Simulation summary

rhombohedral Ca₃SnTa₄O₁₄ (No. 166) by DFT (LDA) (remark: doubtful: it includes the strain energy of another functional's geometry) => mixing energy relative to Ca₂Ta₂O₇ and Sn₂Ta₂O₇ in the Fd3̄m structure -4.654 meV per atom
orthorhombic CaSnTa₂O₇ (No. 74) by PBE0 (remark: doubtful: it includes the strain energy of another functional's geometry) => mixing energy relative to Ca₂Ta₂O₇ and Sn₂Ta₂O₇ in the Fd3̄m structure -5.194 meV per atom